Simulation summary

With HSE, we obtain for Bi3SbTe6 (space group P21/m) a calculated smallest direct gap of 0.985 eV.

Calculations on neutral Au_Mg (site 2 of 2) in orthorhombic Mg2Au (space group No. 62) (supercell size: 24 atoms, chemical potential limit: Au-rich) with GGA-PBEsol yield a formation enthalpy of -0.88 eV.

With r²SCAN, we obtain for Ag_Mg (site 3 of 3) in monoclinic Mg3Cd3S5Se (space group No. 6) (substitution level 1/6) a cell length a of 7.132 Å, a unit-cell parameter b of 4.115 Å, a c lattice constant of 10.06 Å, a mean dopant–neighbour distance over the 4 closest atoms of 2.540 Å and an atomic volume change ΔΩ/Ω_0 of 0.155 %.

Calculations on the (100) face of tetragonal sodium tetraiodoaluminate (NaAlI4) (space group No. 82) (14.3 Å thick) with HSE yield a CBM depth below vacuum of 2.37 eV.

Calculations on neutral V_Hg (site 1 of 2) in monoclinic Hg3ZrSe2Cl6 (space group No. 14) (24-site supercell) with HSE06+D3 yield a calculated widest band gap in the vicinity of the Fermi level of 1.766 eV, a calculated highest occupied to lowest unoccupied eigenvalue gap of 1.754 eV, a total spin magnetic moment of the cell of 2 μ_B and a largest on-site spin moment of 0.575 μ_B.

With QSGW, we obtain for rhombohedral RbInS2 (space group No. 166) a calculated bandgap of 3.44 eV.

Calculations on the (100) face of orthorhombic PdAg5 (space group No. 65) (6.1 Å thick) with r2SCAN+SOC yield a mean density of states in a window of roughly ±0.2 eV centred on E_F of 0.309 states/eV per atom.

Calculations on neutral V_W in monoclinic WMoSiGe3 (space group No. 8) (36-atom host supercell, chemical potentials taken from the elemental phases) with GGA-PBEsol yield a formation enthalpy of 1.89 eV.